DFT results

gas-phase reaction BH2(NEt2) → BH + HNEt2
functional: CCSD(T)//PBE0-D3(BJ)
remark: not checked against measurements
reaction enthalpy at 298 K: 487.4 kJ/mol

pair of neutral S and Zn atoms in vacuum, lowest electronic state found, relative to the separate atoms
functional: scalar-relativistic MP2
remark: not checked against measurements
interaction energy (0.2 Å apart): 9094.8 eV
interaction energy (0.25 Å apart): 5679.8 eV
interaction energy (0.3 Å apart): 3684.0 eV
interaction energy (0.35 Å apart): 2471.5 eV
interaction energy (0.4 Å apart): 1725.3 eV
interaction energy (0.45 Å apart): 1251.3 eV

gas-phase ion-pair formation e⁻ + SiH3(nBu) → SiH2(nBu)⁺ + H⁻ + e⁻
functional: CCSD(T)//ωB97X-D3(BJ)
remark: not checked against measurements
thermochemical threshold energy at 0 K: 9.90 eV

solid Ta(C7H7)(C5H4Me) (C7H7 has SMILES C1=CC=C[CH-]C=C1), molecular crystal, space group P21/c, 4 formula units per primitive cell
functional: rev-vdW-DF2
remark: this method missed its lab check on differences between like compounds; this functional's sublimation energies depend on the pseudopotentials
static sublimation energy (no vibrations): 106.8 kJ/mol
sublimation enthalpy at 298 K (estimated as the static energy minus 2RT): 101.8 kJ/mol
energy to separate the crystal into unrelaxed molecules: 107.9 kJ/mol
energy change of a free molecule on relaxing from its shape in the crystal: -1.2 kJ/mol